Within PBEsol ΔSCF on r2SCAN+rVV10 geometries, an In atom (bonded to 3 C, and to O of the surface) of intact adsorbed InMe3 on am-HfO2 with a surface F concentration of 6.7 at./nm² (surface coverage 0.84 nm⁻²) (remark: its lab check passed, but had no case like this; one small patch, and a learned potential made the glass; the surface is metastable, as it has a lower form; its calibration, in a metal, may not carry over) is found to have an In 3d5/2 BE (vs. E_vac of the adsorbate-free surface, one-point calibration to experiment) of 449.91 eV.
Within HSE06 hybrid DFT, charge-compensated Al/Y co-doped polar orthorhombic HfO2 (Pca2_1) with Al on 3.12% and Y on 3.12% of cation sites and vacancies on 1.56% of O sites (fully relaxed, single Hf30AlYO63 SQS) (remark: not checked against measurements) is found to have an a-axis lattice parameter of 5.256 Å, a b-axis lattice parameter of 5.041 Å and a c-axis lattice constant of 5.079 Å.
H3PO4-mediated Ga–P bond scission in the GaP model cluster Ga(OH)2(H2O)-PH2 in water (plus 6 explicit H2O, etchant conc. 1 M, route beginning with attachment of the incoming group to the metal) was studied in ωB97M-V/SMD//B3LYP-D4 (remark: this method missed its lab check; includes the metal's uptake of water; the metal may hold too few waters), where its Gibbs free energy of the reactant complex relative to the separated reactants at 25 °C equals -21.6 kJ mol⁻¹, its free energy of the Ga–O bond-forming transition state TS1 relative to the isolated reactants at 25 °C equals 3.5 kJ mol⁻¹, its ΔG of the first intermediate (bond unbroken, new non-aqua ligand on the metal) vs. separated reactants at 25 °C equals -38.1 kJ mol⁻¹, its Gibbs free energy change from the isolated reactants to the second transition state (hydrogen transfer) at 25 °C equals 30.9 kJ mol⁻¹, its ΔG of the second intermediate vs. separated reactants (bond intact, new ligand other than H2O on the metal, 25 °C) equals -23.8 kJ mol⁻¹ and its Gibbs free energy change from the separated reactants to the product complex at 25 °C equals -43.9 kJ mol⁻¹.
CF2(ads) → CF(ads) + F(ads) on the Ir(100) surface was studied in rev-vdW-DF2 (remark: not checked against measurements), where its surface reaction energy ΔE, each adsorbate in its own cell equals -0.64 eV.